Crystal, Space group, Functional, Remark, Result
Hf3O3N2, Cm, r2SCAN meta-GGA, signs depend on the cell's orientation, d11 -0.2 pC/N; d12 -0.9 pC/N; d13 0.2 pC/N; d15 0.1 pC/N; d24 -0.8 pC/N; d26 -3.5 pC/N
CuGaAlO4, P4122, r2SCAN and HSE06, signs depend on the cell's orientation, d14 0.5 pC/N
CaMg2Al2N4, Cm, r2SCAN meta-GGA, signs depend on the cell's orientation, d11 9.1 pC/N; d12 -2.3 pC/N; d13 -7.5 pC/N; d15 -10.2 pC/N; d24 -4.4 pC/N; d26 2.4 pC/N
SrCoRhO6, P1, r2SCAN+U and HSE06, signs depend on the cell's orientation, d21 -0.6 pC/N; d22 0.3 pC/N; d23 -0.3 pC/N; d24 0.9 pC/N; d25 5.3 pC/N; d26 1.8 pC/N